Computed values

When a (010)-oriented monoclinic titanium hafnium molybdenum carbide Ti2HfMoC4 surface (No. 12) (film thickness 4.6 Å) is calculated with GGA-PBEsol, the work function φ is 4.01 eV.
When the (010) surface of ZrCoGe (Pnma) (3.9 Å film) is calculated with optPBE-vdW, the work function φ is 4.47 eV.
We ran r²SCAN on the (110) surface of SbAs2Se6 (C2/c) (15.8 Å film) and found that its work function φ is 4.97 eV.
We ran DFT-LDA on a sheet of PtTa2S4Se2 and found that its work function φ is 5.48 eV.
We ran HSE on a (110) thin film of intermetallic Ti3WRu2 (approximately 9 Å thick, with Pt on the outermost Ru sites) (remark: doubtful: this k-mesh is coarse for a metal) and found that its work function φ is 4.65 eV.
We ran GGA-PBEsol on a (110)-oriented tetragonal intermetallic TaPd2Zn surface (No. 123) (film thickness 8.0 Å) and found that its work function φ is 4.58 eV.
When a (100)-oriented tetragonal intermetallic W2Al5 surface (No. 127) (film thickness 13.7 Å) is calculated with GGA-PBEsol, the work function φ is 4.57 eV.
When a (110)-oriented tetragonal intermetallic W2Rh3Zn surface (No. 123) (film thickness 3.9 Å) is calculated with r²SCAN, the work function φ is 4.67 eV.
When a (110)-oriented tetragonal intermetallic Sc5Ru4Ga surface (No. 123) (film thickness 9.1 Å) is calculated with HISS, the work function φ is 4.01 eV.
We ran BLYP on a (110) thin film of nickel selenide NiSe (approximately 9 Å thick, with Te on the outermost Se sites) and found that its work function φ is 4.12 eV.
When the (100) surface of BaAl2Sn2 (I4/mmm) (7.0 Å film) is calculated with GGA-PBEsol, the work function φ is 3.65 eV.
When a (110)-oriented orthorhombic intermetallic TaPt surface (No. 51) (film thickness 9.5 Å) is calculated with r2SCAN+rVV10, the work function φ is 4.56 eV.
We ran SG4 on a (100)-oriented tetragonal calcium rhodium gallium germanide CaRh2GaGe surface (No. 107) (film thickness 4.2 Å) and found that its work function φ is 4.00 eV.
When the (110) surface of TiPdCuIn (F-43m) (11.1 Å film) is calculated with GGA-PBEsol, the work function φ is 4.42 eV.
When a (100)-oriented CrB-type ScGa surface (film thickness 4.0 Å) is calculated with DFT-LDA, the work function φ is 3.56 eV.
When a freestanding sheet of monoclinic nickel tantalum sulfide NiTa2S6 (No. 12) (2 layers thick) is calculated with GGA-PBEsol, the work function φ is 5.74 eV.